cubic niobium platinum germanide (Nb6PtGe) (Pm-3, #200), neutral Nb-on-Ge antisite defect (Nb_Ge), 32-atom simulation cell, with respect to the elemental phases
functional: SOGGA11
remark: doubtful: it includes the strain energy of another functional's geometry
energy of formation: 0.67 eV

tetragonal HgAg2GeS4 (I-4, #82)
functional: PET-OMAD-S (machine-learned potential)
V/N: 22.5 Å³ per atom

Hf2GaC (P63/mmc)
functional: GGA-PBEsol
lowest optical-branch frequency at the BZ center (negative for an imaginary mode): 52.69 cm⁻¹

tetragonal rhodium nickel phosphide (RhNiP) (P4/nmm, #129)
functional: HISS
calculated bandgap energy: 0.00 eV

Ga3PAs2 (C2), (100) surface, 11.8 Å film
functional: vdW-DF-cx
EA: 3.94 eV

cubic Ta-Fe compound Ta3Fe (Pm-3n, #223), neutral Fe monovacancy (V_Fe), supercell size: 32 atoms
functional: GGA-PBEsol
mean density of states in a window of roughly ±0.4 eV centred on E_F: 0.795 states/eV per atom

Rb2TeO2F4, film, in (110) orientation,, ~10 Å slab cut parallel to {10-10} of the hexagonal parent structure, with K occupying the outermost Rb sites
functional: HSE
calculated E_g (direct): 5.030 eV

YPtAs (P63/mmc), neutral As interstitial, 36-atom cell
functional: r²SCAN
mean density of states in a window of roughly ±0.4 eV centred on E_F: 0.241 states/eV per atom

monoclinic Ba-Au-Sn compound Ba3Au8Sn3 (C2/m, #12)
functional: LDA
E_form: -0.55 eV atom⁻¹

monoclinic ordered Sn0.25Ge0.75Te (Pm, #6), neutral Sn-on-Te antisite defect (Sn_Te) (site 4 of 4), 32-atom simulation cell, with respect to the elemental phases
functional: HSE
remark: doubtful: it includes the strain energy of another functional's geometry
energy of formation: 1.54 eV

tetragonal ordered ScSe0.8S0.2 (I4/m, #87), (100) slab, 8.5 Å slab
functional: WC
remark: doubtful: it includes the strain energy of another functional's geometry
surface energy γ: 0.90 J/m^2

orthorhombic Fe-Al compound FeAl6 (Cmcm, #63), Si-for-Al substitution (Si_Al) (site 1 of 3), 1/24 substitution
functional: r²SCAN
lattice constant a: 7.332 angstrom
lattice parameter b: 6.450 angstrom
lattice constant c: 8.605 angstrom
mean dopant-site bond length (CN = 11): 2.680 angstrom
change in average atomic volume: -0.891 %